Calculated properties

revPBE0 gives NiN4H6O4 [C2/m, no. 12] (under 6 GPa pressure) a calculated electronic band gap of 4.01 eV. B1WC gives CaZrTi2O7 [C2, no. 5] a calculated electronic band gap of 5.26 eV.